Computed values

Crystal & Symmetry & System & Method & Remark & Result \\
\hline
Pd2Ni6N (palladium nickel nitride) & #225 & (111) surface plane, 4.2 Å film & r2SCAN & - & E_surf 1.93 J/m^2 \\
RhCu2Al3 & P-3m1 & (11-20) surface, 8.4 Å film & PBEsol & doubtful & electronic DOS in a window of about ±0.2 eV centered on the Fermi energy 0.358 states/eV per atom \\
FrBrCl3 & #1 & - & HSE06 & - & calculated widest band gap in the vicinity of the Fermi level 3.700 eV; calculated electronic gap between occupied and empty levels 3.700 eV \\
Ca-La-In-Sn compound CaLaInSn & #216 & neutral tin self-interstitial, 32-atom cell & HSE06 & - & electronic DOS in a window of about ±0.4 eV centered on the Fermi energy 0.505 states/eV per atom \\
Cs2BaCd2Se4 & C2/m & S substituting for Se (3-fold site), 1 in 12 & SevenNet-l3i5 (machine-learned potential) & - & substitution energy 0.06 eV \\
CaPd2GeSi & #107 & - & r2SCAN & - & electronic DOS in a window of about ±0.2 eV centered on the Fermi energy 0.496 states/eV per atom \\
Co2WSi2 (cobalt tungsten silicide) & #139 & (100) surface plane, 5.3 Å film & r2SCAN & - & E_surf 2.54 J/m^2 \\
CsCu5Se3 (cesium copper selenide) & #51 & (100) surface plane, 14.9 Å film & r2SCAN & - & ionization potential 4.19 eV \\